DFT results

At the rev-vdW-DF2//r2SCAN+rVV10 level, RuCp2 adsorbed on amorphous HfO2 with 6.7 F per nm² (coverage 0.84 per nm², intact) (remark: not checked against measurements; one small patch, and a learned potential made the glass; the surface is metastable, as it has a lower form) shows an E_ads (negative for stable adsorption) of -0.83 eV.
At the r2SCAN+rVV10 level, SiF2 on H-precovered Ru(0001) at one monolayer, H in fcc hollows (coverage 0.99 per nm², intact) (remark: not checked against measurements; a bond of the surface opens) shows an E_ads (negative for stable adsorption) of -2.38 eV.
At the ωB97M-V//r2SCAN+rVV10 level, EtI adsorbed on amorphous SiO2 with 4.1 Si-CH3 per nm² (coverage 0.69 per nm², intact) (remark: not checked against measurements; one small patch, and a learned potential made the glass) shows an E_ads (negative for stable adsorption) of -0.57 eV.
According to ωB97M-V//r2SCAN+rVV10, SiCl4 adsorbed on Si(100)-(2×1), with one NH2 and one H on each dimer, and every NH2 on the same side of the row (coverage 0.85 per nm², intact) (remark: not checked against measurements) has an E_ads (negative for stable adsorption) of -0.54 eV.
At the r2SCAN+rVV10//rev-vdW-DF2 level, MoO2Br2 adsorbed on Mo(110) already carrying 10.7 Si adatoms per square nanometre (1.12 nm² cell) (remark: the same calculation in rev-vdW-DF2 missed its lab check on clean surfaces; an adsorbed state may be short-lived) shows an adsorption energy (negative values indicate binding) of -2.89 eV.
At the rev-vdW-DF2//r2SCAN+rVV10 level, BI3 bound to hydroxylated α-Al2O3(0001), areal density of bridging OH 15.3/nm² (coverage 0.73 per nm², intact) (remark: not checked against measurements; a bond of the surface opens) shows an E_ads (negative for stable adsorption) of -1.65 eV.